Computed values

HSE06 + SOC run on BeGeAs₂ (space group I4̄2d, tetragonal), holes finished: Seebeck coefficient at 600 K and a carrier concentration of 1e+18 cm⁻³ = 536 μV K⁻¹, Seebeck coefficient at 600 K and a carrier concentration of 1e+19 cm⁻³ = 342 μV K⁻¹, Seebeck coefficient at 600 K and a carrier concentration of 1e+20 cm⁻³ = 169 μV K⁻¹, Seebeck coefficient at 600 K and a carrier concentration of 1e+21 cm⁻³ = 64 μV K⁻¹
r²SCAN+U run on Y₂MoO₅ (space group Pnma, orthorhombic), absolute temperature 300 K finished: κ_L along a in a single 100 nm grain = 4.4 W m⁻¹ K⁻¹, grain-interior phonon thermal conductivity parallel to b at 100 nm grain size = 6.7 W m⁻¹ K⁻¹, intragrain lattice thermal conductivity along c for a grain size of 100 nm = 4.8 W m⁻¹ K⁻¹
r2SCAN meta-GGA run on Zr₂Cu₂In (space group P4₂/mnm, tetragonal) finished: highest phonon frequency ω_max = 243 cm⁻¹, DOS-weighted average phonon frequency ω_av = 150 cm⁻¹, Θ_D from the first moment of the phonon DOS = 287 K, largest gap in the vibrational density of states (VDOS) = 0 cm⁻¹, zero-point energy (ZPE) = 27.8 meV per atom, specific heat at constant volume at 298 K = 0.280 J/(g K)
r2SCAN meta-GGA run on Sr₃Lu₄O₉ (space group R3, rhombohedral), absolute temperature 300 K finished: lattice thermal conductivity = 4.0 W m⁻¹ K⁻¹, isotopically pure κ_ph = 4.0 W m⁻¹ K⁻¹, lattice thermal conductivity at a grain size of 100 nm = 2.5 W m⁻¹ K⁻¹, lattice thermal diffusivity α_L = 1.8 mm²/s, isochoric heat capacity Cv = 2.28 MJ/(m³ K), heat-capacity-weighted anharmonic phonon linewidth as a percentage of frequency = 3.2